Calculated properties

An I atom (bonded to Hf, and to Ti of the surface; one of 3 alike) of intact adsorbed HfI4 on bare (101) surface of anatase TiO2 (coverage 0.86 per nm²) was studied in HSE06 ΔSCF on r2SCAN+rVV10 geometries (remark: its lab check passed, but had no case like this), where its I 3d5/2 core ionization energy (relative to the vacuum level of the surface with no adsorbate, calibrated using one experimental peak) equals 624.44 eV.
Within r2SCAN ΔSCF on r2SCAN+rVV10 geometries, an I atom (in I2Si; bonded to Si; one of 2 alike) of the adsorbed product of the step O-H* + O-SiI3* → (O)2SiI2* + HI (earlier: SiI4 binds at O-H and loses I as HI) on amorphous SiO2 with 4.1 OH per nm² (coverage 0.69 per nm²) (remark: its lab check passed, but had no case like this; one small patch, and a learned potential made the glass; the surface is metastable, as it has a lower form; the product may have lower forms) is found to have an I 3d5/2 core ionization energy (relative to the vacuum level of the surface with no adsorbate, calibrated using one experimental peak) of 626.24 eV.
An I atom (bonded to Hf, and to Hf of the surface; I-Hf 2.95 Å, I-surface Hf 3.03 Å) of intact adsorbed HfI4 on bare monoclinic HfO2(-111) (coverage 0.76 per nm²) was studied in HSE06 ΔSCF on r2SCAN+rVV10 geometries (remark: its lab check passed, but had no case like this), where its I 3d5/2 core ionization energy (relative to the vacuum level of the surface with no adsorbate, calibrated using one experimental peak) equals 624.58 eV.
Within RPBE ΔSCF on r2SCAN+rVV10 geometries, an I atom (bonded to Ti, and to Ti of the surface; one of 4 alike) of intact adsorbed TiI4 on bare TiSi2 (001) substrate (C54 phase) (coverage 0.64 per nm²) (remark: its lab check passed, but had no case like this; the thin slab distorts; the surface is metastable, as it has a lower form; partly dissociated, with a bond stretched by over 18%) is found to have a binding energy of the I 3d5/2 photoemission line (zero at the Fermi level, calibrated using one measured line) of 619.62 eV.
Within PBEsol ΔSCF on r2SCAN+rVV10 geometries, an I atom (in H2ISi; bonded to Si, and to Si of the surface) of reacted SiH2I2 (split into H2ISi (on N and Si) and I (on Si)) on bare β-Si3N4 (0001) surface (coverage 0.67 per nm²) (remark: its lab check passed, but had no case like this; the surface is metastable, as it has a lower form; other products may be lower) is found to have an I 3d5/2 core ionization energy (relative to the vacuum level of the surface with no adsorbate, calibrated using one experimental peak) of 626.53 eV.
An I atom (bonded to Hf, and to Ge of the surface; I-Hf 2.86 Å, I-surface Ge 2.92 Å; one of 2 alike) of intact adsorbed HfI4 on bare Ge(100), with buckled dimers (p(2×2)) (coverage 0.78 per nm²) was studied in HSE06 ΔSCF on r2SCAN+rVV10 geometries (remark: its lab check passed, but had no case like this), where its I 3d5/2 core ionization energy (relative to the vacuum level of the surface with no adsorbate, calibrated using one experimental peak) equals 624.74 eV.